First-principles data

Formula  Space group  Method  Remark  Electron effective mass m* [m_0]
ordered Cs0.25K0.5Li0.25Cl  Cmmm  HISS+SOC  -  0.45
SrGe4Se5  Immm  DFT (PBEsol)  -  0.12
ordered Ba0.5Ca0.5FBr  P4mm  r2SCAN meta-GGA  -  0.58
Hf4Pt3NiGe4  R3m  DFT (PBEsol)  -  1.10
Pt2Te2ClF3  P1  r²SCAN+rVV10  -  0.70
ordered CdSiP1.5As0.5  C2  DFT-LDA  -  0.33
MgBiAsO4  Cm  DFT (PBEsol)  -  0.49
Rb4BeP2  R-3m  DFT (PBEsol)  -  0.29
BeAg2I4  I-42m  mBJ  -  0.34
Mg4SnSe5  Immm  DFT (PBEsol)  -  0.30
Cs2Mg2SbBi  P4mm  DFT (PBEsol)  -  0.28
CsSr2SbO  P4/mmm  r2SCAN meta-GGA  doubtful: the gap is so narrow that the bands may be inverted  0.15
Rb2TeS2  Cmc21  r²SCAN+D4  -  0.56
ordered K0.5Na0.5ZnSb  P-3m1  MN15-L  doubtful  0.50
Y3LuO6  P3m1  optPBE-vdW  -  0.84
MgBeGe2As2P2  C2  optPBE-vdW  -  0.21